DFT results

crystal	space group	expt.	method	bulk modulus [GPa]
CaAu5Zn	I-4m2	-	GGA-PBEsol	121
Sr2CaAg3	P4/mmm	-	GGA-PBEsol	35
CuIn3P2S2	P-4m2	-	GGA-PBEsol	70
MoRh	P4/mmm	-	PET-OMAD-S (machine-learned potential)	264
Ir2MgAl	P4/mmm	-	HSE	199
Cd4Al2PNO4	Cm	-	GGA-PBEsol	107
Ta2Ru2PtCo3	C2/m	-	HSE	287
RuW2N3	Cm	-	GGA-PBEsol	317
HfZnIn2	P4/mmm	-	WC	100
TaNb3W2C3	P3m1	-	PET-MAD-S 1.6 (machine-learned potential)	254
ordered CaSnAs0.5P0.5	P4mm	-	GGA-PBEsol	48
K3Sc3TeSe5	Cm	-	HSE	41
ordered Hf0.75Zr0.25VGe	I4mm	-	PET-OMat-S (machine-learned potential)	152
BeGeN2	I-42d	-	r²SCAN	207
Hf2W3Mn	R-3m	-	GGA-PBEsol	231
NaCl-type barium monotelluride	-	bulk modulus = 34.1 GPa (298 K, isothermal)	GGA-PBEsol	32
TaRh2Zn	I4/mmm	-	GGA-PBEsol	242
Pb4CGe3	Amm2	-	HSE	27
Al2BiSbTe4	P2/m	-	GGA-PBEsol	56
CuNi4AlP	P4/mmm	-	GGA-PBEsol	196
NaYSSe	R3m	-	PET-OMAD-S+D3(BJ) (machine-learned potential)	49
TaNbW2	Imm2	-	MACE-MPA-0 (machine-learned potential)	281
Nb7MoC4	P3m1	-	PET-MAD-S 1.6 (machine-learned potential)	209
Ga4Al2N3P3	C222	-	MACE-MPA-0 (machine-learned potential)	93
NbMoAs2	P3m1	-	GGA-PBEsol	186
Ba3Pb2SnS6	C2	-	GGA-PBEsol	41
SrMg2Sb2O8	R-3	-	MACE-MPA-0 (machine-learned potential)	40
Be2ZnCdTe4	Pm	-	optPBE-vdW	45
CdHg2TeSSe	P21	-	Stillinger-Weber (force field)	52
Al4PN3	Pm-3m	-	AFQMC	198
BaFeRhP2	I-4m2	-	HSE	99
Ag2PbSiTe4	I-42m	-	MACE-MPA-0 (machine-learned potential)	30